Simulation summary

bare m-ZrO2(001) + 11.2 HBr(ads)/nm² in a rearranged geometry, removal of one surface atom as ZrBr4(g), 1.07 nm² surface cell / rev-vdW-DF2//r2SCAN+rVV10 (remark: not checked against measurements; a rebuilt layer, which a real surface needn't reach; an upper bound) / removal energy (at the easiest site found, with any ligands taken from the surface): 1.37 eV
gallium zinc oxide (amorphous, 1 Ga per 1 Zn), O atom (bonded to 1 Ga and 3 Zn; 2.84 Å from the defect) at an O vacancy (charge +2; the missing O was bonded to 2 Ga and 1 Zn; nearest metals Zn at 2.0 Å, Ga at 2.2 Å, Ga at 2.9 Å, Zn at 3.3 Å and Ga at 3.5 Å) / r2SCAN meta-GGA (remark: not checked against measurements; a learned potential made the glass; without the cell's charged background, about 0.2 eV higher per unit of positive charge; with the core hole its sign may differ) / initial-state O 1s binding-energy shift (relative to its element's mean in the defect-free film): -0.33 eV / initial-state O 1s binding-energy shift (relative to the same atom without the defect): 0.12 eV
amorphous In-Ga-Zn-O (In:Ga:Zn = 1:1:2), O atom (bonded to 1 In and 3 Zn; 2.72 Å from the defect) at an O vacancy holding one H (charge -1; as H on metal; the missing O was bonded to 1 In and 3 Zn; nearest metals Zn at 1.7 Å, In at 1.8 Å, Zn at 2.2 Å, Zn at 2.5 Å and Zn at 3.5 Å) / r2SCAN meta-GGA (remark: such values missed their lab check; a learned potential made the glass; it may ionize in a larger cell; metals trap two of the electrons, and in HSE06 such forms are almost never as stable as charge +1) / quadrupole coupling C_Q of ¹⁷O: -1.62 MHz / field-gradient asymmetry η: 0.57
gallium arsenide, Cu–vacancy complex (CuGa–VAs), charge +1, atom: Ga with 3 As at 2.39 to 2.40 Å, 3.0 Å from the defect / HSE06 ΔSCF on r2SCAN geometries (remark: such values missed their lab check, which had only other elements; one k-point can split like atoms by about 0.3 eV) / core-level Ga 2p binding-energy shift (relative to the perfect crystal): 0.90 eV
ordered Hf0.5Zr0.5O2 (space group Pc), Sc–Y complex (ScHf–YZr), polar orthorhombic phase, Hf and Zr in alternate (001) planes, charge -1, spin 1/2, about C1 symmetry, nucleus: O with 1 Hf at 2.04 Å, 1 Sc at 2.16 Å and 1 Zr at 2.16 Å, 2.73 Å from the atom with the most spin / DD-PBE0 on HSE06 geometries (remark: this charge is never the stable one; the sign means little, as η is near 1) / quadrupole coupling eQVzz/h of ¹⁷O: 0.77 MHz
AlN (space group P63mc), ordered alloy with Y on 1 of 4 Al sites, wurtzite structure, neutral Al3YN4 cell of symmetry P3m1, Y fills whole (0001) planes, in shear on (10-10) along [-12-10], other stresses relaxed / RPBE (remark: not checked against measurements; the cell distorts with no load, and only one orientation of that was followed; a plane has slipped, so the cell is no longer wurtzite; earlier instabilities weren't tested) / ideal shear strength (first peak of the true stress): 13.2 GPa / engineering shear strain at the peak stress: 21 % / change in the ideal shear strength from the pure host's: -26.8 %
am-Ga2O3, Ga atom (bonded to 5 O; to 4 O without the defect; 3.24 Å from the defect) at an O vacancy (charge +2; the missing O was bonded to 3 Ga; nearest metals Ga at 1.9 Å, Ga at 2.2 Å, Ga at 2.9 Å, Ga at 3.0 Å and Ga at 3.2 Å) / r2SCAN meta-GGA (remark: not checked against measurements; a learned potential made the glass; includes a lasting rearrangement of the glass; without the cell's charged background, about 0.2 eV higher per unit of positive charge; with the core hole its sign may differ) / initial-state Ga 1s binding-energy shift (relative to its element's mean in the defect-free film): -0.24 eV / initial-state Ga 1s binding-energy shift (relative to the same atom without the defect): -0.25 eV
Sn at the (20-21)[1-210] symmetric tilt grain boundary in hcp Ru, replacing Ru, 1.39 solute atoms per nm² / LAK + Landauer transport (remark: the same calculation in r2SCAN missed its lab check on pure metals' clean boundaries; may not be converged) / specific resistance added to the clean boundary's: 0.105 fΩ m² / specific resistance: 0.571 fΩ m² / mean electron reflection probability: 46.2 % / Landauer conductance per area: 0.8099 ×10¹⁵ S/m²
CoCl2(10-14) with one added CoCl2 unit, reaction Co(NMe3)2* + 2 Cl* → CoCl2(NMe3)2(g) at the added Co atom (originally bonded to 4 Cl), 1.49 nm² cell / rev-vdW-DF2//r2SCAN+rVV10 (remark: not checked against measurements) / desorption energy of the etch product: 1.17 eV
gas-phase abstraction Cu(P(CH3)3)(acac) + NH2 → Cu(P(CH2)(CH3)2)(acac) + NH3, acac: acetylacetonate / PBE0-D3(BJ)//ωB97X-D3(BJ) (remark: the same calculation in ωB97M-V missed its lab check on activation energies; the saddle lies below the separated products) / activation enthalpy at 298 K (from separated reactants, doublet path): -39.4 kJ/mol
zircon (ZrSiO4), B substituting for O (BO) / DD-RSH-CAM (remark: a charge may not be stable) / zero phonon line (hole capture at charge +2): 4.78 eV / relaxation energy (hole capture at charge +2): 2.04 eV / mean phonon energy (hole capture at charge +2): 83 meV / lower bound on the Huang Rhys factor (hole capture at charge +2): 24.7 / classical barrier to nonradiative capture (hole capture at charge +2): 0.92 eV / emission peak if radiative (hole capture at charge +2): 2.74 eV
bare Mo(110), ordered monolayer of the alcohol C4H10O (R-OH → RO* + ½ H2, R = butyl), 4.77 molecules per nm², 1 per cell / r2SCAN+rVV10 on rev-vdW-DF2 geometries (remark: not checked against measurements) / reaction energy per molecule (from the uncoated surface and the gas, negative if favourable): -1.97 eV / work function of the uncoated surface: 4.76 eV
amorphous Ga-Zn oxide (Ga:Zn = 5:1), Ga atom (with a share of the trapped electrons; neighbours O at 1.90, 1.91, 2.13 and 2.14 Å; nearest metal Ga at 2.38 Å; 4.44 Å from the defect) at interstitial H (charge -1; as a hydroxyl; nearest metals Ga at 2.3 Å, Ga at 2.4 Å, Ga at 2.6 Å, Ga at 2.7 Å and Zn at 3.1 Å) / LAK ΔSCF on r2SCAN geometries (remark: not checked against measurements; a learned potential made the glass; metals trap two of the electrons; without the cell's charged background, about 0.2 eV higher per unit of positive charge) / core-level Ga 2p binding-energy shift (relative to its element's mean in the defect-free film): -0.40 eV
abstraction B(CH3)3(g) + OH(g) → B(CH2)(CH3)2(g) + H2O(g) / transition-state theory with Eckart tunneling on ωB97M-V//ωB97X-D3(BJ) / log10 of the rate constant in cm³ molecule⁻¹ s⁻¹ (100 °C, high-pressure limit): -12.6 / log10 of the rate constant in cm³ molecule⁻¹ s⁻¹ (200 °C, high-pressure limit): -12.4 / log10 of the rate constant in cm³ molecule⁻¹ s⁻¹ (300 °C, high-pressure limit): -12.3 / log10 of the rate constant in cm³ molecule⁻¹ s⁻¹ (400 °C, high-pressure limit): -12.2
gaseous TeMe(NEt2), name: (diethylamido)(methyl)tellurium / G0W0@ωB97X-D3(BJ)//ωB97X-D3(BJ) (remark: not checked against measurements) / binding energy of occupied level 14 (counted from the highest, with levels of like energy grouped): 20.1 eV / binding energy of occupied level 15 (counted from the highest, with levels of like energy grouped): 20.1 eV / binding energy of occupied level 16 (counted from the highest, with levels of like energy grouped): 22.7 eV / binding energy of occupied level 17 (counted from the highest, with levels of like energy grouped): 22.9 eV / binding energy of occupied level 18 (counted from the highest, with levels of like energy grouped): 24.4 eV / binding energy of occupied level 19 (counted from the highest, with levels of like energy grouped): 27.5 eV
Cu (space group Fm-3m), ordered alloy with Mo on 1 of 16 Cu sites, neutral Cu15Mo cell of symmetry Im-3m, in tension along [110], other stresses relaxed / r2SCAN meta-GGA (remark: run without spin, though a magnetic state lies lower at the highest stress) / transverse strain (along [001], at 1% tensile strain): -0.9 % / transverse strain (along [001], at 2.5% tensile strain): -2.3 % / transverse strain (along [001], at 5% tensile strain): -4.8 % / transverse strain (along [001], at 6.2% tensile strain): -6.2 % / transverse strain (along [001], at 6.9% tensile strain): -7.1 % / transverse strain (along [001], at 7.5% tensile strain): -7.9 %